Calculated properties

At the MEAM (force field) level, Co<sub>5</sub>Cr in Amm2 shows a bulk modulus B<sub>0</sub> of 200 GPa. At the MACE-MPA-0 (machine-learned potential) level, NiSmSi in I4<sub>1</sub>md shows a bulk modulus B<sub>0</sub> of 94 GPa. According to r2SCAN meta-GGA, AlNi<sub>2</sub>PtSc<sub>4</sub> in R-3m has a bulk modulus B<sub>0</sub> of 111 GPa. At the GGA-PBEsol level, MgNi2 in Pnma shows a bulk modulus B<sub>0</sub> of 129 GPa. According to PET-OMAD-S (machine-learned potential), BaIrRh2In4 in R-3m has a bulk modulus B<sub>0</sub> of 71 GPa. At the PET-OMat-S (machine-learned potential) level, Ni<sub>3</sub>PtPd<sub>3</sub>Mn in P-4m2 shows a bulk modulus B<sub>0</sub> of 168 GPa. According to PBEsol+D3(BJ), Na<sub>9</sub>NTe<sub>3</sub> in Pm-3m has a bulk modulus B<sub>0</sub> of 27 GPa. According to GGA-PBEsol, Fe<sub>2</sub>La<sub>3</sub>Ge<sub>2</sub> in Immm has a bulk modulus B<sub>0</sub> of 79 GPa. At the HSE06 hybrid DFT level, Ag<sub>4</sub>PdCa<sub>5</sub> in P4/mmm shows a bulk modulus B<sub>0</sub> of 38 GPa. At the B3LYP level, Cd<sub>2</sub>BO<sub>3</sub>F in R-3c shows a bulk modulus B<sub>0</sub> of 66 GPa. According to r2SCAN meta-GGA, Ga<sub>2</sub>In<sub>5</sub>As<sub>7</sub> in R3m has a bulk modulus B<sub>0</sub> of 60 GPa. According to optPBE-vdW, AlZnSbSe in R3m has a bulk modulus B<sub>0</sub> of 48 GPa. According to PET-OMat-S+D3(BJ) (machine-learned potential), AuKTeSe<sub>2</sub> in C2/c has a bulk modulus B<sub>0</sub> of 25 GPa. At the GGA-PBEsol level, RuScNaH<sub>6</sub> in F-43m shows a bulk modulus B<sub>0</sub> of 78 GPa. At the SevenNet-0 (machine-learned potential) level, SnFe<sub>2</sub>Mn in P4/mmm (remark: doubtful: it relaxed to a cell whose proportions differ from the given one's by over 8%) shows a bulk modulus B<sub>0</sub> of 121 GPa. According to r²SCAN+D3(BJ), Re<sub>2</sub>Mo<sub>2</sub>S<sub>7</sub>Te in Pm has a bulk modulus B<sub>0</sub> of 49 GPa. According to r2SCAN meta-GGA, Sr₂HfIrO₆ in C2/m, monoclinic has a bulk modulus B<sub>0</sub> of 184 GPa. At the GGA-PBEsol level, Mo<sub>2</sub>Ta<sub>3</sub>Nb<sub>4</sub> in P-3m1 shows a bulk modulus B<sub>0</sub> of 210 GPa. According to GGA-PBEsol, GaRhSc in Pnma has a bulk modulus B<sub>0</sub> of 132 GPa. At the r2SCAN meta-GGA level, ZrFr<sub>2</sub>H<sub>6</sub> in P-3m1 shows a bulk modulus B<sub>0</sub> of 13 GPa. According to r2SCAN meta-GGA, HgCdBeSe<sub>3</sub> in P3m1 has a bulk modulus B<sub>0</sub> of 56 GPa. At the GGA-PBEsol level, LiGeP in R3m shows a bulk modulus B<sub>0</sub> of 44 GPa. According to GGA-PBEsol, Zn<sub>2</sub>NiIr<sub>2</sub>Zr<sub>3</sub>Mg in Amm2 has a bulk modulus B<sub>0</sub> of 145 GPa. According to GGA-PBEsol, V6SnGe in Pm-3 has a bulk modulus B<sub>0</sub> of 187 GPa. According to PET-OMat-S (machine-learned potential), MoHfSi in P-62m has a bulk modulus B<sub>0</sub> of 181 GPa. At the GGA-PBEsol level, Ag<sub>2</sub>NiY<sub>3</sub> in P4/mmm shows a bulk modulus B<sub>0</sub> of 80 GPa. According to PET-MAD-S 1.6+D3(BJ) (machine-learned potential), Mg2HgZn2Te5 in I-4m2 has a bulk modulus B<sub>0</sub> of 42 GPa. At the GGA-PBEsol level, SrPt3B in P4mm shows a bulk modulus B<sub>0</sub> of 166 GPa. At the r2SCAN meta-GGA level, Co<sub>3</sub>MnHf<sub>2</sub> in R-3m (remark: doubtful) shows a bulk modulus B<sub>0</sub> of 161 GPa. At the SevenNet-0 (machine-learned potential) level, BaCu2O3 in Cmmm shows a bulk modulus B<sub>0</sub> of 91 GPa. At the MACE-MPA-0 (machine-learned potential) level, TiWAl6 in C2/m shows a bulk modulus B<sub>0</sub> of 148 GPa. At the PET-OMat-S (machine-learned potential) level, Li<sub>2</sub>MnSiTe<sub>4</sub> in I-42m shows a bulk modulus B<sub>0</sub> of 28 GPa.